Simulation summary

| Compound | Symmetry | Case | Method | Remark | Result | expt. |
|---|---|---|---|---|---|---|
| BiGaPd₃S₂ | R-3m, #166 | - | SevenNet-l3i5 (machine-learned potential) | - | bulk modulus 47 GPa | - |
| NbTiN2 | C2 | - | PET-OMat-S (machine-learned potential) | without LO-TO splitting | top optical phonon 603 cm⁻¹ | - |
| Al₂AsP | Pmn2₁, #31 | - | r2SCAN+D3(BJ)-ATM | doubtful | mean electron mass 0.32 electron masses | - |
| AlGaO₆Sc₂ | R3, #146 | - | SevenNet-0 (machine-learned potential) | - | volume 10.5 Å³ per atom | - |
| VSnSe4 | - | sheet, -1.6% biaxial strain in its plane | DFT (PBEsol) | - | energy relative to the unstrained cell 3.135 meV/atom; mean in-plane stress, positive in tension -1.162 N/m | - |
| BiTe₃ | R3m, #160 | - | SCAN | - | density of states within about 0.2 eV of the Fermi level 0.630 states/eV per atom; mean Fermi velocity 7.908 10⁵ m/s | - |
| Cl₂Li₅PS₄ | Amm2, #38 | -1% biaxial strain in the (001) plane | GLLB-SC | - | hole mass (harmonic mean over directions) 1.506 m_e | - |
| K2AgCoF6 | Fm-3m | - | DFT (PBEsol) | - | net moment 0.32 μB per atom | - |
| LiPS₃ | C2/m, #12 | +1% uniaxial strain along [010] | HSE06@PBE | - | computed smallest direct gap 3.191 eV | - |
| CuSbS₂ (copper antimony disulfide) | R3m, #160 | on the lattice of CuSbSe2 | DFT-LDA | - | density of states within about 0.2 eV of the Fermi level 0.381 states/eV per atom; mean Fermi velocity 3.459 10⁵ m/s | - |
| Hg₈K₃Na | P3m1, #156 | - | PET-OMat-S (machine-learned potential) | - | lowest optical phonon at the zone centre (negative if imaginary) 18.12 cm⁻¹ | - |
| MgW | Cmmm | - | PET-OMAD-S (machine-learned potential) | - | lowest optical phonon at the zone centre (negative if imaginary) 103.6 cm⁻¹ | - |
| Si6GeC5 | P31m | - | PET-MAD-S 1.6+D3(BJ) (machine-learned potential) | - | volume 11.6 Å³ per atom | - |
| CoHf₂Pd₃Si₄ | C222, #21 | - | MACE-MPA-0 (machine-learned potential) | - | volume 15.0 Å³ per atom | - |
| Ba₂O₉SrTi₃ | Amm2, #38 | -1.5% biaxial strain in the (001) plane, other dimensions held | DFT (PBEsol) | - | computed smallest direct gap 2.086 eV | - |
| H₄Li₂Ni | I4/mmm, #139 | - | DFT (PBEsol) | - | elastic constant C13 7.46 GPa; elastic constant C33 76.96 GPa; elastic constant C44 6.91 GPa; Poisson's ratio (Hill average) 0.296; longitudinal speed of sound in a polycrystal 5.013 km/s; transverse speed of sound in a polycrystal 2.698 km/s | - |
| Al₃As₂Sb | P3m1, #156 | - | DFT (PBE) | - | bulk modulus 59 GPa | - |
| Al₂LuO₆Sc | Pmma, #51 | at 2 GPa | DFT (PBE) | - | mean electron mass 1.57 electron masses | - |
| 2H-GeSi | - | - | PBE0 | - | computed band gap 1.69 eV | Si0.5Ge0.5 (alloy, amorphous): optical gap 1.43 eV (film, hydrogenated a-Si,Ge:H, about 50 at.% Ge, magnetron sputtered, Tauc plot) |
| GePbRu₆ | P-6m2, #187 | - | r2SCAN meta-GGA | - | density of states within about 0.2 eV of the Fermi level 0.906 states/eV per atom; spin polarisation near the Fermi level -38.23 %; largest spin moment on one atom 0.862 μB | - |
| AlIn₃O₆ | R3, #146 | - | DFT (PBE) | - | mean electron mass 0.20 electron masses | - |
| Mo₂N₄WZr | P2/m, #10 | +1.5% uniaxial strain along [010] | DFT (PBE) | - | density of states within about 0.2 eV of the Fermi level 0.460 states/eV per atom | - |
| CRu₃Zr | Pm-3m, #221 | at 2 GPa | DFT (PBEsol) | - | density of states within about 0.2 eV of the Fermi level 0.288 states/eV per atom | - |
| Cs2LiLuCl6 | R-3m | +1.2% uniaxial strain along [11-20] | DFT-LDA | - | volume 26.1 Å³ per atom | - |